First-principles data

Compound, System, Functional, Remark, Result
single ZrSe2 sheet on a polar monolayer Al2Se3 substrate of the α-In2Se3 structure type, "commensurate 1×1 on 1×1 cell with the polar layer strained, its dipole moment away from ZrSe2, contact on its octahedrally coordinated side", rev-vdW-DF2, not checked against measurements, valence band maximum relative to the vacuum above -5.770 eV; conduction band minimum relative to the vacuum above -5.377 eV
antiparallel bilayer of H-WTe2 on ZrS2 in AbC AcA stacking, "registry given bottom first, anions in caps, strained to a shared lattice constant a", LDA, "not checked against measurements; rough, as the gap is nearly or fully closed", valence band maximum relative to the vacuum above -5.040 eV; conduction band minimum relative to the vacuum above -5.144 eV
bilayer of GaSe-type Ga2SSe (S-Ga-Ga-Se from the bottom) on HfS2 in AbC BccB stacking, "registry given bottom first, anions in caps, strained to a shared lattice constant a", LDA, not checked against measurements, valence band maximum relative to the vacuum above -6.002 eV; conduction band minimum relative to the vacuum above -5.176 eV
an antiparallel bilayer of CdCl2 on ZrSe2 in AbC AcB stacking, "sites lettered from the bottom, anions in capitals, strained to a common lattice", r2SCAN+rVV10, not checked against measurements, valence band maximum relative to the vacuum above (at Γ) -5.964 eV; share of the valence band maximum on layer 1 from the bottom 100 %; share of the valence band maximum on layer 2 from the bottom 0.00 %; conduction band minimum relative to the vacuum above (at M) -5.104 eV; share of the conduction band minimum on layer 1 from the bottom 100 %; share of the conduction band minimum on layer 2 from the bottom 0.00 %
bilayer of GaSe-type GaInSe2 (Se-Ga-In-Se from the bottom) on ZrSe2 in AbC BaaB stacking, "registry given bottom first, anions in caps, strained to a shared lattice constant a", optB86b-vdW, not checked against measurements, valence band maximum relative to the vacuum above -6.042 eV; conduction band minimum relative to the vacuum above -5.569 eV
PtS2-supported PtSSe layer (Se-Pt-S bottom to top) in AbC AbC registry, "registry given bottom first, anions in caps, strained to a shared lattice constant a", HSE06 on r2SCAN+rVV10 geometries, not checked against measurements, valence band maximum relative to the vacuum above (at 0.23 of the way from Γ to K) -6.769 eV; share of the valence band maximum on layer 1 from the bottom 36 %; share of the valence band maximum on layer 2 from the bottom 64 %; conduction band minimum relative to the vacuum above (at 0.50 of the way from Γ to M) -5.132 eV; share of the conduction band minimum on layer 1 from the bottom 78 %; share of the conduction band minimum on layer 2 from the bottom 22 %
an α-In2Se3-type monolayer of In2Se2Te (Se-In-Te-In-Se from the bottom), "relaxed from a polar start, fourfold metal below and sixfold above", HSE06 on r2SCAN+rVV10 geometries, not checked against measurements; another form is lower than the polar one, valence band maximum relative to the vacuum above (at Γ) -6.082 eV; conduction band minimum relative to the vacuum above (at Γ) -5.484 eV
bilayer of HfSSe (S-Hf-Se from the bottom) on HfSSe (Se-Hf-S from the bottom) in AcB CbA stacking, "registry given bottom first, anions in caps", rev-vdW-DF2 with spin-orbit coupling, not checked against measurements, valence band maximum relative to the vacuum above (at Γ) -5.744 eV; share of the valence band maximum on layer 1 from the bottom 50 %; share of the valence band maximum on layer 2 from the bottom 50 %; conduction band minimum relative to the vacuum above (at M) -5.355 eV; share of the conduction band minimum on layer 1 from the bottom 50 %; share of the conduction band minimum on layer 2 from the bottom 50 %
an NbOI2-type monolayer of TaOI2, relaxed from a polar start, PBEsol, not checked against measurements; it has no polar well, valence band maximum relative to the vacuum above -4.989 eV; conduction band minimum relative to the vacuum above -4.080 eV
SnS2-supported SnSSe layer (Se-Sn-S bottom to top) in AbC AbC registry, "registry given bottom first, anions in caps, strained to a shared lattice constant a", HSE06 on r2SCAN+rVV10 geometries, not checked against measurements, valence band maximum relative to the vacuum above (at Γ) -6.779 eV; share of the valence band maximum on layer 1 from the bottom 0.00 %; share of the valence band maximum on layer 2 from the bottom 100 %; conduction band minimum relative to the vacuum above (at M) -5.278 eV; share of the conduction band minimum on layer 1 from the bottom 88 %; share of the conduction band minimum on layer 2 from the bottom 12 %
"two GaSe-type Ga2SSe layers, S-Ga-Ga-Se (from the bottom) on Se-Ga-Ga-S (from the bottom), AbbA BaaB stacked", "registry given bottom first, anions in caps", HSE06 on r2SCAN+rVV10 geometries, not checked against measurements, valence band maximum relative to the vacuum above (at 0.14 of the way from Γ to K) -6.154 eV; share of the valence band maximum on layer 1 from the bottom 50 %; share of the valence band maximum on layer 2 from the bottom 50 %; conduction band minimum relative to the vacuum above (at M) -3.451 eV; share of the conduction band minimum on layer 1 from the bottom 50 %; share of the conduction band minimum on layer 2 from the bottom 50 %
bilayer of α-In2Se3-type In2Te3 (fourfold side up) on α-In2Se3-type In2Te3 (fourfold side down) in AbBcA CaBbC stacking, "registry given bottom first, anions in caps", optB86b-vdW, "not checked against measurements; a layer's own planes slip at some shifts, so it may keep its form only by symmetry", valence band maximum relative to the vacuum above -4.690 eV; conduction band minimum relative to the vacuum above -4.319 eV
an α-In2Se3-type monolayer of GaInSeTe2 (Te-Ga-Se-In-Te from the bottom), "relaxed from a polar start, fourfold metal below and sixfold above", r2SCAN+rVV10, not checked against measurements, valence band maximum relative to the vacuum above (at Γ) -5.600 eV; conduction band minimum relative to the vacuum above (at Γ) -4.882 eV
"an SnS-type monolayer of SnGeTe2 (Ge and Te above, Sn and Te below)", relaxed from a polar start, r2SCAN, not checked against measurements; another form is lower than the polar one, valence band maximum relative to the vacuum above -4.562 eV; conduction band minimum relative to the vacuum above -3.494 eV
"bilayer GaSe-structure Ga2SeTe in AbbA CbbC stacking with Se faces meeting at the interface (Te-Ga-Ga-Se below, Se-Ga-Ga-Te above)", "registry given bottom first, anions in caps", LDA, not checked against measurements, valence band maximum relative to the vacuum above -5.056 eV; conduction band minimum relative to the vacuum above -4.115 eV
a bilayer of GaSe-type Ga2SeTe (Te-Ga-Ga-Se from the bottom) on SnSe2 in AbC AccA stacking, "sites lettered from the bottom, anions in capitals, strained to a common lattice", rev-vdW-DF2 with spin-orbit coupling, "not checked against measurements; rough, as the gap is nearly or fully closed", valence band maximum relative to the vacuum above (at Γ) -5.143 eV; share of the valence band maximum on layer 1 from the bottom 1 %; share of the valence band maximum on layer 2 from the bottom 99 %; conduction band minimum relative to the vacuum above (at M) -5.423 eV; share of the conduction band minimum on layer 1 from the bottom 93 %; share of the conduction band minimum on layer 2 from the bottom 7 %
a parallel bilayer of GaSe-type InS in AbbA BccB stacking, "sites lettered from the bottom, anions in capitals", r2SCAN+rVV10, not checked against measurements, valence band maximum relative to the vacuum above (at 0.18 of the way from Γ to K) -6.376 eV; share of the valence band maximum on layer 1 from the bottom 52 %; share of the valence band maximum on layer 2 from the bottom 48 %; conduction band minimum relative to the vacuum above (at Γ) -4.517 eV; share of the conduction band minimum on layer 1 from the bottom 47 %; share of the conduction band minimum on layer 2 from the bottom 53 %
"SnS-type monolayer of SnGeS2 (Ge and S above, Sn and S below)", optimized from a polar starting geometry, PBEsol, not checked against measurements, valence band maximum relative to the vacuum above -4.896 eV; conduction band minimum relative to the vacuum above -3.640 eV
"NbOI2-type TaOFCl monolayer, Cl/F bridge-ordered, metals dimerized across Cl", optimized from a polar starting geometry, HSE06 on r2SCAN+rVV10 geometries, not checked against measurements; it has no polar well, valence band maximum relative to the vacuum above (at X) -6.044 eV; conduction band minimum relative to the vacuum above (at Y) -4.253 eV
bilayer of WSiGeN4 (N-Si-N-W-N-Ge-N from the bottom) on WSiGeN4 (N-Ge-N-W-N-Si-N from the bottom) in AbBcBbA BcCaCcB stacking, "registry given bottom first, anions in caps", HSE06 on r2SCAN+rVV10 geometries, not checked against measurements, valence band maximum relative to the vacuum above (at Γ) -5.688 eV; share of the valence band maximum on layer 1 from the bottom 96 %; share of the valence band maximum on layer 2 from the bottom 4 %; conduction band minimum relative to the vacuum above (at K) -3.628 eV; share of the conduction band minimum on layer 1 from the bottom 0.00 %; share of the conduction band minimum on layer 2 from the bottom 100 %
an α-In2Se3-type monolayer of Ga2Se2Te (Se-Ga-Se-Ga-Te from the bottom), "relaxed from a polar start, fourfold metal below and sixfold above", PBEsol, "not checked against measurements; rough, as the gap is nearly or fully closed", valence band maximum relative to the vacuum above -4.953 eV; conduction band minimum relative to the vacuum above -4.953 eV
single-layer CuBiP2S6 with the CuInP2S6 structure, "polar-start relaxation, P pointing up", PBEsol, not checked against measurements, valence band maximum relative to the vacuum above -5.870 eV; conduction band minimum relative to the vacuum above -3.829 eV
monolayer of SnS-type Pb2SeTe whose upper sublayer holds Pb and Se and whose lower sublayer holds Pb and Te, optimized from a polar starting geometry, r2SCAN, not checked against measurements, valence band maximum relative to the vacuum above -4.502 eV; conduction band minimum relative to the vacuum above -3.099 eV
NbOI2-structured NbOI2 in the monolayer limit, "+2% along the halogen-bridged axis, metal-oxygen chain axis held at its value, relaxed from the polar configuration", HSE06 on r2SCAN+rVV10 geometries, not checked against measurements, valence band maximum relative to the vacuum above (at X) -5.910 eV; conduction band minimum relative to the vacuum above (at Γ) -4.164 eV
bilayer of WSiGeN4 (N-Si-N-W-N-Ge-N from the bottom) on MoSi2N4 in AbBcBbA BcCaCcB stacking, "registry given bottom first, anions in caps, strained to a shared lattice constant a", HSE06 on r2SCAN+rVV10 geometries, not checked against measurements, valence band maximum relative to the vacuum above (at Γ) -5.994 eV; share of the valence band maximum on layer 1 from the bottom 4 %; share of the valence band maximum on layer 2 from the bottom 96 %; conduction band minimum relative to the vacuum above (at K) -4.043 eV; share of the conduction band minimum on layer 1 from the bottom 100 %; share of the conduction band minimum on layer 2 from the bottom 0.00 %
antiparallel bilayer of CdI2-type ZnCl2 on GaS in AbbA CbA stacking, "registry given bottom first, anions in caps, strained to a shared lattice constant a", rev-vdW-DF2 with spin-orbit coupling, not checked against measurements, valence band maximum relative to the vacuum above (at 0.27 of the way from Γ to K) -6.349 eV; share of the valence band maximum on layer 1 from the bottom 96 %; share of the valence band maximum on layer 2 from the bottom 4 %; conduction band minimum relative to the vacuum above (at M) -3.891 eV; share of the conduction band minimum on layer 1 from the bottom 87 %; share of the conduction band minimum on layer 2 from the bottom 13 %
a bilayer of WSSe (S-W-Se from the bottom) on WSSe (Se-W-S from the bottom) in AbA BcB stacking, "at +2% biaxial strain, sites lettered from the bottom, anions in capitals", rev-vdW-DF2 with spin-orbit coupling, not checked against measurements, valence band maximum relative to the vacuum above (at Γ) -4.685 eV; share of the valence band maximum on layer 1 from the bottom 46 %; share of the valence band maximum on layer 2 from the bottom 54 %; conduction band minimum relative to the vacuum above (at K) -3.983 eV; share of the conduction band minimum on layer 1 from the bottom 99 %; share of the conduction band minimum on layer 2 from the bottom 1 %
bilayer of GaSe-type In2SSe (S-In-In-Se from the bottom) in AbbA CbbC stacking, "registry given bottom first, anions in caps", r2SCAN+rVV10, not checked against measurements, valence band maximum relative to the vacuum above (at 0.19 of the way from Γ to K) -5.977 eV; share of the valence band maximum on layer 1 from the bottom 60 %; share of the valence band maximum on layer 2 from the bottom 40 %; conduction band minimum relative to the vacuum above (at Γ) -4.350 eV; share of the conduction band minimum on layer 1 from the bottom 34 %; share of the conduction band minimum on layer 2 from the bottom 66 %
bilayer of H-MoSTe (Te-Mo-S from the bottom) on H-MoSTe (S-Mo-Te from the bottom) in AbA BcB stacking, "registry given bottom first, anions in caps", r2SCAN+rVV10, not checked against measurements, valence band maximum relative to the vacuum above (at Γ) -6.072 eV; share of the valence band maximum on layer 1 from the bottom 39 %; share of the valence band maximum on layer 2 from the bottom 61 %; conduction band minimum relative to the vacuum above (at 0.59 of the way from Γ to K) -5.040 eV; share of the conduction band minimum on layer 1 from the bottom 57 %; share of the conduction band minimum on layer 2 from the bottom 43 %
SnSe2-supported SnSSe layer (Se-Sn-S bottom to top) in AbC AbC registry, "registry given bottom first, anions in caps, strained to a shared lattice constant a", r2SCAN+rVV10, not checked against measurements, valence band maximum relative to the vacuum above (at 0.24 of the way from Γ to M) -6.529 eV; share of the valence band maximum on layer 1 from the bottom 96 %; share of the valence band maximum on layer 2 from the bottom 4 %; conduction band minimum relative to the vacuum above (at M) -5.513 eV; share of the conduction band minimum on layer 1 from the bottom 60 %; share of the conduction band minimum on layer 2 from the bottom 40 %
bilayer of α-In2Se3-type Al2Te3 (fourfold side down) in AbBcA BcCaB stacking, "registry given bottom first, anions in caps", rev-vdW-DF2 with spin-orbit coupling, "not checked against measurements; rough, as the gap is nearly or fully closed", valence band maximum relative to the vacuum above (at Γ) -5.639 eV; share of the valence band maximum on layer 1 from the bottom 0.00 %; share of the valence band maximum on layer 2 from the bottom 100 %; conduction band minimum relative to the vacuum above (at 0.91 of the way from Γ to M) -5.628 eV; share of the conduction band minimum on layer 1 from the bottom 95 %; share of the conduction band minimum on layer 2 from the bottom 5 %
parallel GaSe-type AlSe/SnS2 heterobilayer (AlSe on top) in AbC/AbbA stacking, "registry given bottom first, anions in caps, strained to a shared lattice constant a", HSE06 on r2SCAN+rVV10 geometries, not checked against measurements, valence band maximum relative to the vacuum above (at 0.33 of the way from Γ to K) -6.346 eV; share of the valence band maximum on layer 1 from the bottom 6 %; share of the valence band maximum on layer 2 from the bottom 94 %; conduction band minimum relative to the vacuum above (at M) -4.964 eV; share of the conduction band minimum on layer 1 from the bottom 98 %; share of the conduction band minimum on layer 2 from the bottom 2 %